formula & space group & case & theory & remark & result \\
\hline
cubic AgCuSn & F-43m, No. 216 & lead-on-silver substitution, 1 of 8 replaced & hybrid DFT (HSE06) & - & density of states within about 0.4 eV of the Fermi level 0.318 states/eV per atom \\
trigonal Mg6Ag2Ga & P-3m1, No. 164 & - & N12-SX & doubtful & density of states within about 0.4 eV of the Fermi level 0.227 states/eV per atom \\
monoclinic Ir2O2F3 & C2/c, No. 15 & - & vdW-DF3-opt2 & - & density of states within about 0.4 eV of the Fermi level 0.420 states/eV per atom \\
rhombohedral Zr3CN & R3m, No. 160 & hafnium-on-zirconium substitution (next to 3 N), 1 of 21 replaced & r2SCAN+D3(BJ) & - & density of states within about 0.4 eV of the Fermi level 0.501 states/eV per atom \\
Sr2Rh4Ga3Sn & P-4m2 & neutral Sn-on-Rh antisite (site 1 of 3), 30-atom cell & SCAN & - & density of states within about 0.4 eV of the Fermi level 0.480 states/eV per atom \\
tetragonal WGe2 & I4/mmm, No. 139 & - & BEEF-vdW & - & density of states within about 0.4 eV of the Fermi level 0.266 states/eV per atom \\
cubic Ca2AuGa & Fm-3m, No. 225 & neutral gallium interstitial, 32 atoms/cell & N12 & - & density of states within about 0.4 eV of the Fermi level 0.569 states/eV per atom \\
CoNiInSb & Pmma & neutral Co-on-In antisite, 32-atom cell & DFT (PBEsol) & - & density of states within about 0.4 eV of the Fermi level 0.772 states/eV per atom; spin polarisation near the Fermi level -34.41 %; net spin moment of the cell 8.281 μB; largest spin moment on one atom 1.941 μB \\
tetragonal Ti4Ru5Al & P4/mmm, No. 123 & - & r2SCAN+SOC & - & density of states within about 0.4 eV of the Fermi level 0.277 states/eV per atom \\
tetragonal In3Sn & P4/mmm, No. 123 & - & r2SCAN+D3(BJ) & doubtful & density of states within about 0.4 eV of the Fermi level 0.455 states/eV per atom \\
hexagonal Mg2NiAl3 & P6_3/mmc, No. 194 & - & DFT (LDA) & - & density of states within about 0.4 eV of the Fermi level 0.331 states/eV per atom \\
monoclinic Ru3Rh2CoAl6 & C2/m, No. 12 & palladium-on-ruthenium substitution (site 1 of 2), 1 of 6 replaced & r2SCAN+SOC & - & density of states within about 0.4 eV of the Fermi level 0.246 states/eV per atom \\
monoclinic ScHf2Zn9 & C2/m, No. 12 & gallium-on-zinc substitution (site 2 of 3), 1 of 27 replaced & DFT (PBEsol) & - & density of states within about 0.4 eV of the Fermi level 0.621 states/eV per atom \\
hexagonal GdCo3Ga2 & P6/mmm, No. 191 & neutral missing gallium atom, 36 atoms/cell & DFT (PBEsol) & - & density of states within about 0.4 eV of the Fermi level 1.060 states/eV per atom; spin polarisation near the Fermi level -34.26 %; net spin moment of the cell 49.58 μB; largest spin moment on one atom 6.917 μB \\
tetragonal Sc2Pd2Pb & P4/mbm, No. 127 & - & mBEEF & - & density of states within about 0.4 eV of the Fermi level 0.523 states/eV per atom \\
monoclinic Ge3Si3C4 & C2, No. 5 & antimony-on-silicon substitution (site 3 of 3), 1 of 15 replaced & hybrid DFT (HSE06) & - & density of states within about 0.4 eV of the Fermi level 0.078 states/eV per atom \\